Calculated properties

Rb2ZnGeTe4 in I-42m was studied in DFT-PBEsol, where its volume per atom equals 32.8 Å^3/atom.

B3 C1 Fe8 in P422 was studied in PBEsol+SOC, where its computed band gap equals 0.00 eV.

magnesium boron nitride (Mg₃BN₃) in P4/mmm (+2.4% uniaxial strain along [001], other dimensions held) was studied in DD-r²SCANH, where its computed minimum direct band gap equals 2.384 eV.

Within HSE12, Mo1 Se1 Te1 in R3m (+1.5% biaxial strain in the (0001) plane) is found to have a computed band gap of 1.18 eV.

Within PET-OMat-S (machine-learned potential), Al5 Hf1 in Cmmm (+2% uniaxial strain along [001]) (remark: without LO-TO splitting) is found to have a highest-frequency Γ mode without LO–TO splitting of 292 cm-1.

CuIn3Sb2Te2 in P-4m2 (-2% uniaxial strain along [100]) was studied in PET-OMAD-S (machine-learned potential) (remark: without LO-TO splitting), where its highest-frequency Γ mode without LO–TO splitting equals 185 cm-1.

rhombohedral barium titanium oxide (-2.4% uniaxial strain along [1-100], other dimensions held) was studied in ωB97X, where its computed band gap equals 8.59 eV. As measured, unstrained BaTiO3 (tetragonal, P4mm) has a band gap of 3.3 eV.

Within mBEEF, Ba1 Mg1 Sn2 Te4 in P2/m is found to have a computed band gap of 0.16 eV.

Within PET-OMat-S (machine-learned potential), Au1 Ge1 La1 Zn2 in I4mm is found to have a shear modulus (VRH average) of 33.36 GPa, a Young's modulus E in the Hill approximation of 87.83 GPa, an elastic stiffness constant C11 of 119.3 GPa, an elastic stiffness constant C12 of 51.88 GPa, an elastic stiffness constant C13 of 66.97 GPa and an elastic stiffness constant C33 of 106.8 GPa.

Within rVV10, Al1 B2 Ga2 P5 in R3m is found to have a volume per atom of 17.3 Å^3/atom.

Within HISS, Ba2 F6 Zn1 in P3̄m1 is found to have a computed minimum direct band gap of 9.473 eV.

Within hybrid DFT (HSE06), Sn2Pb3SeTe4 in R3m is found to have a computed band gap of 0.78 eV.